SiO2 in a low-density amorphous state, reaction Si-O + H2O → Si-OH + H-O of one molecule with one Si-O bond, at one 1.63 Å bond picked as typical, with the attacked Si bonded to 4 O, and the leaving O to 2 Si at an angle of 136° to the bond
functional: r2SCAN on r2SCAN+rVV10 geometries
remark: barely checked against measurements; the glass is a bond-switching model; probably about 0.2 eV too low, to judge by coupled cluster on molecules
transition-state energy relative to the gas-phase molecule and pristine glass: 1.46 eV
barrier height from the molecule's lowest-energy configuration adjacent to the bond: 1.41 eV